Simulation summary

[DFT-PBEsol] rhombohedral hafnium niobium vanadium carbide Hf2Nb2VC5 (R3m, #160): volume per atom = 11.0 Å³ per atom